{"formula": "CoNiKSe₂", "sg": "C222", "case": "double counting: fixed, bands: r2scan, kelvin: 600", "xc": "r²SCAN+DMFT at 600 K with a fixed double counting", "proportion of states on the magnetic ions at the poorer edge of the DMFT band gap, defined as 0 if the gap is absent or set by a broad band [%]": 0.00}
{"formula": "Cr₉Te", "sg": "P4/mmm", "case": "double counting: fixed, bands: r2scan, kelvin: 600", "xc": "r²SCAN+DMFT at 600 K with a fixed double counting", "proportion of states on the magnetic ions at the poorer edge of the DMFT band gap, defined as 0 if the gap is absent or set by a broad band [%]": 0.00, "DMFT lasting moment m averaged over the Cr sites [μ_B]": 0.64}
{"formula": "Au₄V", "sg": "I4/m", "case": "double counting: fixed, bands: pbesol, kelvin: 600", "xc": "PBEsol+DMFT at 600 K with a fixed double counting", "proportion of states on the magnetic ions at the poorer edge of the DMFT band gap, defined as 0 if the gap is absent or set by a broad band [%]": 0.00}